Computed values

[DFT (PBEsol)] STO (SrTiO₃) [P4mm]: lowest optical phonon at the zone centre (negative if imaginary) = -29.49 cm⁻¹, mean electronic relative permittivity = 6.271, long-wavelength refractive index (mean over directions) = 2.504; vs experimental value: SrTiO3 (Pm-3m): electronic permittivity 6.1 (refractive index squared); SrTiO3 (cubic, Pm-3m): refractive index 2.41 (298 K)
[PET-OMat-S (machine-learned potential)] Al1 Ga1 Se3 [C2/m]: lowest optical phonon at the zone centre (negative if imaginary) = -63.95 cm⁻¹
[PBE+D4] Ga3 N1 P1 Sb1 [Imm2]: computed band gap = 0.00 eV
[DFT (PBEsol)] Si5 Sn1 [Imm2] (remark: doubtful: the gap is so narrow that the bands may be inverted): hole mass (harmonic mean over directions) = 0.189 m_e